{"compound": "Zr2S", "space_group": "P-3m1", "method": "mBEEF", "calculated band-gap energy [eV]": 0.00}
{"compound": "LiAl2S3I", "space_group": "Cm", "method": "HSE06", "calculated band-gap energy [eV]": 3.16}
{"compound": "zinc oxide (ZnO)", "system": "+4.5% shear strain between [0001] and [1-100]", "method": "HSE06", "calculated band-gap energy [eV]": 2.46, "observed": "unstrained ZnO (P63mc): band gap = 3.44 eV (0 K)"}
{"compound": "Cd2BrCl5", "space_group": "C2", "method": "DSH", "calculated band-gap energy [eV]": 5.96}
{"compound": "Li3TaSe4", "space_group": "P-43m", "method": "DD-RSH-CAM", "calculated band-gap energy [eV]": 4.72}
{"compound": "tetragonal germanium disulfide", "space_group": "I-42d", "method": "HSE06", "calculated band-gap energy [eV]": 3.56, "observed": "GeS2 (amorphous, glass): optical gap = 3.2 eV (approximate)"}
{"compound": "SrLa", "space_group": "P-3m1", "system": "on the lattice of CaLa", "method": "r2SCAN", "calculated band-gap energy [eV]": 0.00}
{"compound": "Y2PdTe", "space_group": "R-3m", "method": "PBEsol", "calculated band-gap energy [eV]": 0.00}
{"compound": "LiAuSn", "space_group": "P63/mmc", "method": "PBEsol", "calculated band-gap energy [eV]": 0.00}
{"compound": "Cu2HgSiS4", "space_group": "Pc", "system": "+4.5% shear strain between [001] and [010]", "method": "CAM-B3LYP", "calculated band-gap energy [eV]": 4.75}
{"compound": "Ti6ZnSn2", "space_group": "P-62m", "method": "PBEsol", "calculated band-gap energy [eV]": 0.00}
{"compound": "Al3As2Sb", "space_group": "P3m1", "system": "+1% biaxial strain in the (0001) plane", "method": "MS2", "calculated band-gap energy [eV]": 1.16}